Simulation summary

monoclinic BiSc3SeTe5 (Cm), 2D sheet, 1 ML by DFT (LDA) → cleavage energy 0.27 J/m²
HfSSe (P3m1), sheet, 1 layer by PET-MAD-S 1.6+D3(BJ) (machine-learned potential) → cleavage energy 0.34 J/m²
monoclinic Mo3S4Se2 (Cm), 2D sheet, 1 ML by MACE-MPA-0+D3(BJ) (machine-learned potential) → cleavage energy 0.54 J/m²
rhombohedral BiSbSe3 (R3m), 2D sheet, 1 ML by r2SCAN+D3(BJ) → cleavage energy 0.32 J/m²
monoclinic ordered HfS0.5Se1.5 (Pm), 2D sheet, 1 ML by r2SCAN+D3(BJ) → cleavage energy 0.33 J/m²
monoclinic InGa5Se6 (Cm), 2D sheet, 2L by PBE+D3(BJ) → cleavage energy 0.31 J/m²
monoclinic BiSb5Te9 (Cm), 2D sheet, 2L by r2SCAN+D3(BJ) → cleavage energy 0.32 J/m²
orthorhombic SnO (Pmn21), 2D sheet, 4L by PBE+D3(BJ) → cleavage energy 0.42 J/m²